First-principles data

With r2SCAN+rVV10, we obtain for C₁₇H₁₅NS (P2₁, monoclinic) a V_zz(N) of -8.79 ×10²¹ V/m², an electric field gradient asymmetry η at the nitrogen nucleus of 0.14, a N quadrupolar coupling constant C_Q (absolute value) of 4.35 MHz, a max. NQR freq. (N) of 3.41 MHz, a V_zz(S) of 16.7 ×10²¹ V/m² and an electric field gradient asymmetry η at the sulfur nucleus of 0.64.
With r2SCAN+U, we obtain for GdFeO3-type O₃TmV an electron effective mass for density of states calculations of 12 m_0, a conduction band effective density of states N_c at 300 K of 1.1e+21 per cm³, a gap to the next-higher conduction band in the same spin channel of 0.00 eV, an effective hole mass of 5.9 m_0, a valence-band density-of-states effective mass of 13 m_0 and an effective density of states at the valence band edge at 300 K of 1.2e+21 per cm³.
Calculations on BCo₂RuZr (P4/mmm, tetragonal) with r²SCAN yield a V_zz(Zr) of 3.72 ×10²¹ V/m², an electric field gradient asymmetry η at the zirconium nucleus of 0.00, a Zr quadrupolar coupling constant C_Q (absolute value) of 15.8 MHz, a max. NQR freq. (Zr) of 4.75 MHz, a V_zz(Co) of -4.34 ×10²¹ V/m² and an electric field gradient asymmetry η at the cobalt nucleus of 0.18.
Calculations on Cl₄I₂Zn₃ (P4̄m2, tetragonal) with r2SCAN+rVV10 yield an average electron effective mass of 0.39 m_0.
Calculations on Cu₂InS₃ (Cc, monoclinic) with r²SCAN yield a computed band gap E_g of 0.00 eV.
Calculations on AlCu₂ (Cmcm, orthorhombic) with r²SCAN yield a hyperbolic window width of 0.00 eV and a mean imaginary part of the interband dielectric function from 800 to 2500 nm of 24.
Calculations on Ca₆CuGa₅ (Cmmm, orthorhombic) with r²SCAN yield a bulk modulus B_0 of 42 GPa.
Calculations on Cs2Pd(SO4)2 (P-1) with HSE06 yield a computed E_g^dir of 3.82 eV and a computed E_g^SOC of 3.78 eV.